Simulation summary

When HgAlInO2Se2 [C2] is calculated with PBE, the O-site bond length averaged over the 3 nearest neighbours is 2.234 Å.
We ran PBE+D3(BJ) on ordered Ta0.25Nb0.75O2 [P2/m] and found that its O-site bond length averaged over the 3 nearest neighbours is 2.076 Å.